Calculated properties

Formula & Method & Remark & Schottky barrier to the conduction band [eV] & Schottky barrier to the valence band [eV] \\
\hline
I4/mcm Pt3Ge(112) on F-43m SiGe(110) & r2SCAN+rVV10 with HSE06 band edges & this method failed a lab check: a barrier's change between two metals on one substrate & 0.65 & 0.36 \\